First-principles data

We ran r²SCAN on Ba2Pd6AuSb (C2/m) and found that its colour parameter L* is 78, its CIELAB a* is -2, its b* (CIELAB color) is 1 and its C* (CIELAB color) is 2.

We ran HSE06 on Y2CoO5 (Pnma) and found that its calculated band gap is 0.43 eV.

We ran r2SCAN shifted to the HSE06 gap on NaMnO4 (P21/c, no. 14) and found that its energy at which direct absorption first reaches 1 per micrometre is 3.20 eV, its calculated onset–gap separation (E_onset − E_gap) is 0.02 eV, its energy at which direct absorption first reaches 10 per micrometre is 3.30 eV, its α at 589 nm (direct transitions only) is 0.00 per μm and its ideal PCE at 0.5 μm absorber thickness (direct transitions only) is 2.8 %.

When La3AsTe2 (C2/m, no. 12) is calculated with r2SCAN+rVV10, the average Bader charge of La is 1.55 e, the average Bader charge of As is -1.86 e and the average Bader charge of Te is -1.40 e.

We ran r2SCAN+U on KCe3Br8 (C2/m, no. 12) and found that its effective density of states in the valence band at 300 K is 6.7e+20 cm^-3 and its energy offset ΔE to the next same-spin valence band is 0.00 eV.

When Rb4Pu3ZrS8 (R-3m, no. 166) is calculated with r2SCAN+rVV10, the N(EF) with SOC is 0.77 per eV per atom.

When Ca2Ag7Al12 (P-6, no. 174) is calculated with r²SCAN, the plasma energy is 3.93 eV, the rms band velocity at the Fermi level is 6.24 ×10⁵ m/s, the ρ0λ product is 21.1 ×10⁻¹⁶ Ω m², the lowest plasma frequency ωp is 3.32 eV, the plasma frequency along the direction where it is highest is 4.93 eV and the ρλ product along the best axis is 13.7 ×10⁻¹⁶ Ω m².

When LiTiO(AsO4) (Pnma, no. 62) is calculated with HSE06, the calculated band gap is 5.20 eV.

We ran r2SCAN+rVV10 on C8H6Mn2O6S3 (P21/m, no. 11) and found that its electron effective mass is 2.00 mₑ.

We ran r²SCAN on Bi2PtO4 (P4/ncc, no. 130) and found that its 11 component of the elastic stiffness tensor in Voigt notation is 61.1 GPa, its 12 component of the elastic stiffness tensor in Voigt notation is 61.1 GPa, its 13 component of the elastic stiffness tensor in Voigt notation is 39.3 GPa, its 33 component of the elastic stiffness tensor in Voigt notation is 73.0 GPa, its 44 component of the elastic stiffness tensor in Voigt notation is 20.6 GPa and its 66 component of the elastic stiffness tensor in Voigt notation is 65.0 GPa.

When Mg6FeVO8 (Cmmm, no. 65) is calculated with r2SCAN+U, the 44 component of the elastic stiffness tensor in Voigt notation is 126 GPa, the 55 component of the elastic stiffness tensor in Voigt notation is 124 GPa and the 66 component of the elastic stiffness tensor in Voigt notation is 51.5 GPa.

We ran r²SCAN on BaAu11 (I41/amd) and found that its ρλ product along the least favorable axis is 24.0 ×10⁻¹⁶ Ω m².

When C26H24MnN6O2S2 (P-1) is calculated with r2SCAN+rVV10, the total magnetic moment per atom is 0.00 μB/atom.

When CaMnF6 (Fm-3m) is calculated with HSE06, the calculated direct band gap is 5.50 eV.

We ran r²SCAN on Zr6MnAg (I4/mmm) and found that its Vzz(Mn) is 1.52 ×10²¹ V/m², its quadrupole asymmetry parameter for manganese is 0.03, its magnitude of the Mn quadrupole coupling constant is 12.2 MHz, its highest zero-field quadrupole resonance frequency of the Mn nuclei is 3.65 MHz, its Vzz(Ag) is -3.91 ×10²¹ V/m² and its quadrupole asymmetry parameter for silver is 0.01.

We ran r²SCAN on ZrFe6Ga6 (Immm, no. 71) and found that its magnetization is 0.90 T and its spin polarization ratio at the Fermi level is 42 %.